At the HSE level, a (001)-oriented SrVHTeO6 surface (space group P2_1/c) (terminated by O over O and Sr, from the bulk band edges) shows an E_vac − E_VBM of 7.68 eV.
According to r²SCAN, a (101)-oriented chalcopyrite-type AgFeS2 surface (terminated by Ag over S, from the bulk band edges) has an E_vac − E_VBM of 5.89 eV.
At the HSE level, a (111) slab of clinocervantite (SbO2) (terminated by O over O, O and SbO, from the bulk band edges) shows an E_vac − E_VBM of 7.78 eV.
At the HSE level, the (121) surface of GdAlO3 (space group Imma) (ending in 2 O over O, from the bulk band edges) shows an E_vac − E_VBM of 7.82 eV.
According to r²SCAN+U, a (001)-oriented Na3CoO3 surface (space group P-1) (terminated by Na over O, from the bulk band edges) has an E_vac − E_VBM of 3.63 eV.
According to HSE, a (001)-oriented Mg7NiO8 surface (space group P4/mmm) (terminated by Mg2O2 over MgNiO2, from the bulk band edges) has an E_vac − E_VBM of 5.68 eV.
According to r²SCAN+rVV10, a (331)-oriented antifluorite Rb2S surface (space group Fm-3m) (terminated by Rb over S, from the bulk band edges) has an E_vac − E_VBM of 3.48 eV.
According to r²SCAN+rVV10, a (001)-oriented K3NbS4 surface (space group Pnma) (terminated by S over 2 K, from the bulk band edges) has an E_vac − E_VBM of 4.18 eV.
At the r²SCAN level, a (010)-oriented CsUO2(SeO3)Cl surface (space group P2_1/c) (terminated by half a layer of Cs over O, Cl, 2 O, USe, O, O, O, O, USe, 2 O, Cl, O, 2 Cs and O, from the bulk band edges) shows an E_vac − E_VBM of 6.68 eV.
At the r²SCAN+rVV10 level, a (11-1)-oriented AgAlTeSe surface (space group Cc) (terminated by Ag over Se, from the bulk band edges) shows an E_vac − E_VBM of 5.55 eV.
According to HSE, the (010) surface of Sr2Al6O11 (space group Pnnm) (ending in O over Al2O2, from the bulk band edges) has an E_vac − E_VBM of 7.40 eV.
According to r²SCAN+rVV10, a (20-1)-oriented InSb2S4Cl surface (space group C2/m) (terminated by half a layer of S over Sb2Cl, from the bulk band edges) has an E_vac − E_VBM of 5.86 eV.
At the r²SCAN+U level, a (001)-oriented CsBa2Cr2F11 surface (space group I4/mmm) (terminated by Cr over 4 F, from the bulk band edges) shows an E_vac − E_VBM of 6.72 eV.
According to r²SCAN+U, the (211) surface of RbMnCl3 (space group Pm-3m) (ending in half a plane of Cl over RbMnCl, from the bulk band edges) has an E_vac − E_VBM of 7.64 eV.
At the HSE level, a (100)-oriented In2F3 surface (space group C2/m) (terminated by In over F, from the bulk band edges) shows an E_vac − E_VBM of 4.96 eV.
According to HSE, a (010)-oriented K3DyAs2S8 surface (space group C2/c) (terminated by K (out of KS2) over half a layer of K, 2 S (out of KS2) and 2 As, from the bulk band edges) (remark: 4f levels left out) has an E_vac − E_VBM of 5.10 eV.
According to r²SCAN+rVV10, a (001)-oriented AgOCN surface (space group P2_1/m) (terminated by O over C and N, from the bulk band edges) has an E_vac − E_VBM of 7.65 eV.
At the HSE level, a (10-1)-oriented Mn2VSbO6 surface (space group P2_1/c) (terminated by half a layer of O over half a layer of O and O, from the bulk band edges) shows an E_vac − E_VBM of 6.92 eV.
According to HSE, a (11-1)-oriented Cu2CdGeTe2Se2 surface (space group C2) (terminated by Ge over CdTeSe, from the bulk band edges) has an E_vac − E_VBM of 5.36 eV.
According to r²SCAN+rVV10, a (110)-oriented Ag2CdSiTe2Se2 surface (space group C2) (terminated by half a layer of Cd over Se, from the bulk band edges) has an E_vac − E_VBM of 5.45 eV.
According to r²SCAN, the (01-11) surface of Ba3CaRu2O9 (space group P-3m1) (ending in Ba2O (out of Ba3O) over O, from the bulk band edges) has an E_vac − E_VBM of 3.05 eV.
At the HSE level, the (001) surface of delta′-SrSiO3 (space group P21/c) (ending in O over SrO, from the bulk band edges) shows an E_vac − E_VBM of 7.51 eV.
At the HSE level, a (001)-oriented Na2TeO3 surface (space group P2_1/c) (terminated by O (out of NaO2) over Te (out of TeO), O (out of TeO), NaO (out of NaO2), Na, Na, NaO2, TeO, TeO, NaO2 and Na, from the bulk band edges) shows an E_vac − E_VBM of 6.12 eV.
According to r²SCAN+rVV10, a (0001)-oriented PbZrO3 surface (space group R-3) (terminated by Pb over 3 O, from the bulk band edges) has an E_vac − E_VBM of 4.84 eV.
At the r²SCAN+rVV10 level, a (100)-oriented Ba4Si2Te5Se3 surface (space group P1) (terminated by Te (out of TeSe) over Ba2SiTe2, from the bulk band edges) shows an E_vac − E_VBM of 5.50 eV.
According to r²SCAN, the (10-10) surface of Dy3CoGaSe7 (space group P63) (ending in half a plane of Co over Se, Se, Se, Dy, Dy, Se, GaSe, Dy, Se, Se, Se, Se, Dy, GaSe, Se, Dy, Dy, Se, Se, Se and 2 Co, from the bulk band edges) (remark: 4f levels left out) has an E_vac − E_VBM of 5.74 eV.
At the r²SCAN+rVV10 level, the (110) surface of CaSn4Te5 (space group I4/mmm) (ending in CaSn4Te5 over CaSn4Te5, from the bulk band edges) shows an E_vac − E_VBM of 3.94 eV.
At the HSE level, a (11-1)-oriented ZnNiP4O12 surface (space group C2/c) (terminated by half a layer of O over Zn (out of ZnO), O, PO, O, O, O, PO, P (out of PO) and O, from the bulk band edges) shows an E_vac − E_VBM of 10.16 eV.
According to HSE, a (101)-oriented n = 2 Ruddlesden–Popper Ba3Hf2S7 surface (terminated by half a layer of Ba over S, from the bulk band edges) has an E_vac − E_VBM of 4.95 eV.
At the r²SCAN level, the (001) surface of MgZn3S4 (space group Pm) (ending in ZnS over ZnS and ZnS, from the bulk band edges) shows an E_vac − E_VBM of 6.61 eV.
According to r²SCAN, a (111)-oriented rock-salt CrN surface (terminated by half a layer of N over Cr, from the bulk band edges) has an E_vac − E_VBM of 6.00 eV.
According to HSE, a (100)-oriented Mg2CdSeS2 surface (space group Cmc2_1) (terminated by MgS over MgS, from the bulk band edges) has an E_vac − E_VBM of 6.94 eV.